DFT results

According to PBEsol, Fe₂N₃Ti₄ (#123) has an elastic shear modulus of 173 GPa and a modulus of elasticity in tension of 428 GPa.
At the r2SCAN level, AgCu2AsS4 (I-4) shows an elastic shear modulus of 25 GPa and a modulus of elasticity in tension of 68 GPa.
According to r2SCAN+U, Cd₄CoMo₁₂O₄₈Zn₇ (#5) has an elastic shear modulus of 3 GPa and a modulus of elasticity in tension of 7 GPa.
At the r2SCAN level, TaMn7Ni8As8 (Pmm2) shows an elastic shear modulus of 53 GPa and a modulus of elasticity in tension of 139 GPa.
At the r2SCAN+U level, Fe2WO6 (Cmc21) shows an elastic shear modulus of 28 GPa and a modulus of elasticity in tension of 71 GPa.
At the r2SCAN level, NiPdSi (#129) shows an elastic shear modulus of 54 GPa and a modulus of elasticity in tension of 146 GPa.
At the r2SCAN+rVV10 level, LiS₄YZn₂ (#164) shows an elastic shear modulus of 27 GPa and a modulus of elasticity in tension of 71 GPa.
At the r2SCAN level, Be₃Si₂₀Sr₄ (#223) shows an elastic shear modulus of 53 GPa and a modulus of elasticity in tension of 130 GPa.
At the r2SCAN level, F₂OSi (#40) shows an elastic shear modulus of 13 GPa and a modulus of elasticity in tension of 32 GPa.
At the r2SCAN level, CaLa₂MoO₆ (#14) shows an elastic shear modulus of 56 GPa and a modulus of elasticity in tension of 150 GPa.
According to r2SCAN, CuNi₃O₆ (#65) has an elastic shear modulus of 80 GPa and a modulus of elasticity in tension of 214 GPa.
At the r2SCAN level, ThMnSi2 (Cmcm) shows an elastic shear modulus of 73 GPa and a modulus of elasticity in tension of 177 GPa.
According to r2SCAN+D4, alpha-GaGeTe has an elastic shear modulus of 22 GPa and a modulus of elasticity in tension of 52 GPa.
At the r2SCAN level, YPdPt6Al4 (P-6m2) shows an elastic shear modulus of 60 GPa and a modulus of elasticity in tension of 162 GPa.
In experiments on Al2BeO4 (chrysoberyl, Pnma), the shear modulus is 160 GPa (single crystal, 298 K, isotropic average). In experiments on Al2BeO4 (Pnma), the Young's modulus is 446 GPa. According to r2SCAN, Al₂BeO₄ (#227) has an elastic shear modulus of 167 GPa and a modulus of elasticity in tension of 402 GPa.
At the r2SCAN+U level, ZnFe4SiO8 (Imm2) shows an elastic shear modulus of 56 GPa and a modulus of elasticity in tension of 152 GPa.